First-principles data

β-silicon nitride (#176), C_N defect, 2c (on the threefold axis) N site, charge +1, C relaxed off the site, no free-carrier scattering, 1e20 defects/cm³, 300 K, relaxation-time approximation / PBEsol (partly with r²SCAN force constants) + T-matrix and Boltzmann transport (remark: the same calculation in r2SCAN missed its lab check on dopants that give free carriers; the defect's scattering is probably a little low; this method makes the pure crystal's conductivity far too high) / phonon frequency (below which 50% of the heat is carried): 3.9 THz / phonon mean free path (below which 50% of the heat is carried): 280 nm
non-crystalline In–Ga–Zn oxide with [In]:[Ga]:[Zn] = 1:2:1, O atom (bonded to 2 In, 1 Ga and 1 Zn; to 2 In and 1 Ga without the defect; 3.93 Å from the defect) at an O vacancy with two H 2.2 and 4.7 Å away (charge +2; as one H on metal and a hydroxyl; the missing O was bonded to 2 In, 1 Ga and 1 Zn; the metals nearest to the vacant site are Zn at 2.0 Å, Ga at 2.1 Å, In at 2.5 Å, In at 2.9 Å and Ga at 3.2 Å) / r2SCAN (remark: not checked against measurements; a learned potential made the glass; without the cell's charged background, about 0.2 eV higher per unit of positive charge; with the core hole its sign may differ) / initial-state O 1s binding-energy shift (relative to its element's mean in the defect-free film): -0.26 eV / initial-state O 1s binding-energy shift (relative to the same atom without the defect): 0.02 eV
amorphous In-Ga-Zn oxide (In:Ga:Zn = 5:1:3), O atom (bonded to 4 In; 3.20 Å from the defect) at interstitial H (charge -1; as a hydroxyl; nearest metals In at 2.5 Å, In at 2.6 Å, In at 2.6 Å, Ga at 2.7 Å and Zn at 3.0 Å) / r2SCAN (remark: not checked against measurements; a learned potential made the glass; it may ionize in a larger cell; metals trap two of the electrons, and in HSE06 such forms are almost never as stable as charge +1; without the cell's charged background, about 0.2 eV higher per unit of positive charge; with the core hole its sign may differ) / initial-state O 1s binding-energy shift (relative to its element's mean in the defect-free film): 0.63 eV / initial-state O 1s binding-energy shift (relative to the same atom without the defect): 0.33 eV
one Mg adatom at the triangular-microfaceted B step of the Ir(111) surface / transition-state theory on RPBE with r²SCAN+rVV10's prefactor (remark: the same calculation in r2SCAN+rVV10 missed its lab check on barriers) / rate per path of hopping on the terrace (25 °C): 2.8e+10 s⁻¹ / rate per path of hopping on the terrace (100 °C): 7.3e+10 s⁻¹
bare Ru(0001), band of the W-F stretch of F bonded to Ru and W (mixed with the skeletal bend at W bonded to five F and three Ru; the lower in wavenumber of 2 such; one mode per cell) at the reacting site before the step WF5* → WF4* + F* (earlier: WF6 dissociates at its bond to F), 1.0 nm² cell / r²SCAN+rVV10 (remark: not checked against measurements) / infrared intensity (per cell, field normal to the surface): 0.1 km/mol
alpha-Al2O3 (R-3c), Na on Al's site, charge -1, spin 1/2, about C1 symmetry, nucleus: Al with 6 O at 1.81 to 2.04 Å, 1.88 Å from the atom with the most spin / HSE06 (remark: the isotropic part lacks core polarization) / principal ²⁷Al hyperfine value (smallest in size): -24.1 MHz / principal ²⁷Al hyperfine value (middle in size): -26.7 MHz / principal ²⁷Al hyperfine value (largest in size): -26.9 MHz
Hf0.5Zr0.5O2:(Ta,N) in the polar Pca2₁ phase, 12.5% cation-site Ta and 6.25% anion-site N, fully relaxed, one Hf14Zr14Ta4O60N4 SQS, lowest unconstrained polarization switching pathway found for 32 f.u. / r²SCAN+rVV10 / volume per cation site (at the transition state): 33.00 Å³ / calculated band gap (at the transition state): 3.38 eV
reaction Al(CH3CH(CH2)CH3)2* + Ni(tmeda)Cl2* → Al(CH3CH(CH2)CH3)2Cl* + Ni(tmeda)Cl* on Al-terminated NiAl(100), tmeda: tetramethylethylenediamine / rev-vdW-DF2 (remark: this method missed its lab check; the saddle has no imaginary mode on a rigid slab; the barrier may be far too high, as the path may not begin at the reactant's lowest pose) / activation barrier from the separately adsorbed reactants: 1.03 eV
Al3Ru2 (#139), chemical (antisite) disorder, chemical long-range order 0.00 (1 ordered, 0 random), spin-polarized from a ferromagnetic start / PBEsol (remark: the lattice partly rebuilt itself on relaxing; a cell changed shape, which a film might not allow; relaxed without spin) / root-mean-square displacement of the atoms from their lattice sites: 0.43 Å / largest principal strain against the perfect crystal at equal volume (in any cell, uncertain by up to 2 points): 5.7 %
(101) surface of α-cristobalite SiO2 with 4.9 Q³ silanols/nm², band of the Mo-O stretch of O bonded to Mo (the lower in wavenumber of 2 such; one mode per cell) at the reacting site after the step O-SiMe3* + MoO2Cl2 → O-MoO2Cl* + SiMe3Cl (earlier: SiMe3(NMe2) binds at O-H and loses NMe2 as HNMe2), lateral cell size 1.6 nm² / r²SCAN+rVV10 (remark: not checked against measurements; the product may have lower forms) / infrared intensity (per cell, field normal to the surface): 32 km/mol
(110) surface of germanium with every outermost atom terminated by a single hydrogen atom, etch step (*Ge)(*GeH)2Ge• + CF4(g) → (*Ge)(*GeH)2GeF + CF3(g) (the dangling bond taking F from CF4), periodic slab with a lateral area of 1.36 nm² / r²SCAN+rVV10 / change in the cell's outward dipole (at the transition state, from the surface before the step): 0.02 e Å / Hirshfeld charge of the reacting Ge atom (at the transition state): 0.10 e / Hirshfeld charge of the reacting C atom (at the transition state): 0.32 e / Hirshfeld charge of the reacting F atom (at the transition state): -0.20 e / change in the cell's outward dipole (after the step, with any gaseous product gone, from the surface before the step): -0.14 e Å
reaction SiCl4* → SiCl3* + Cl* on Ni-terminated δ-Ni2Si(100) (axes b < a < c) precovered with 2.9 CH2CHCH2 per nm², simulation cell of 1.05 nm² in the surface plane / optB88-vdW//rev-vdW-DF2 (remark: the same calculation in rev-vdW-DF2 missed its lab check on clean surfaces' barriers; the layer rearranges into a higher form than its reference, and a lower one may exist; it binds differently on the clean surface; the clean surface's value is doubtful) / energy of the transition state less that on the clean surface, both relative to the gas: 0.90 eV